formula  space group  system  method  remark  result  lab value
MgZn3Hg2S6  P1  -  PBEsol0  -  calculated smallest direct gap 3.007 eV  -
PbGe2SSe2  Imm2  at 4 GPa  AK13  -  median energy of the optical transitions 2.734 eV  -
Sr2Ag2CuO2Se2  I4/mmm  -  DFT-PBEsol  -  volume 17.6 Å³/atom  -
tetragonal scheelite lutetium niobate  -  +1.6% (001) biaxial strain  DFT-PBEsol  -  energy relative to the unstrained cell 6.131 meV/atom; mean in-plane stress, positive in tension 5.374 GPa  -
Pb5Si4C3  Pm  -  DFT (LDA)  -  density of states within about 0.4 eV of the Fermi level 0.285 states/eV per atom  -
C10H6Te2  P-1  -  TM  doubtful: it includes the strain energy of another functional's geometry  energy of formation 0.15 eV/atom  -
zinc selenide (ZnSe)  Fm-3m  -  WC  -  density of states within about 0.2 eV of the Fermi level 0.351 states/eV per atom; mean Fermi velocity 4.883 10⁵ m/s  -
CaCu2VS4  I-42m  pressure: 3 GPa  DFT-PBEsol  -  reflectance at 589 nm 36.73 %; refractive index at 589 nm 3.385; extinction coefficient at 589 nm 1.474; refractive index at 193 nm 1.782; extinction coefficient at 193 nm 1.279  -
Rb2MgHgF6  Fm-3m  -  vdW-DF-cx  doubtful  hole mass (harmonic mean over directions) 4.088 m_e  -
C5H5NTe3  P-1  -  DFT (LDA)  -  calculated band gap 0.27 eV  -
CeMg2Si2-type BaPd2As2  -  pressure: 3 GPa  DFT-PBEsol  -  volume 20.2 Å³/atom  -
Mo2IrPt5  Amm2  +2% (001) biaxial strain  DFT-r2SCAN  -  longest distance from Mo to its first shell of neighbours 2.826 Å; strain normal to the (001) plane -1.659 %  -
Mg2Cd3Se5  I-4m2  -  CHGNet 0.3.0 (machine-learned potential)  -  elastic constant C44 9.55 GPa; Poisson's ratio (Hill average) 0.429; longitudinal speed of sound in a polycrystal 3.595 km/s; transverse speed of sound in a polycrystal 1.268 km/s; elastic Debye temperature 139.7 K  -
rutile TiO2  P42/mnm  -  DFT-r2SCAN  -  hole mass (harmonic mean over directions) 2.567 m_e; highest zone-centre vibration of the computed cell 811.6 cm⁻¹  TiO2 (anatase, I41/amd): hole mass = 0.8 m_e (298 K)
Ni3CuInBi  P-6m2  -  PET-OMat-S (machine-learned potential)  without LO-TO splitting  top optical phonon 204 cm-1  -
FrCrF6  R-3m  collinear AFM, moments changing sign from one (0001) plane to the next  DFT-r2SCAN  -  net moment 0.00 μB/atom  -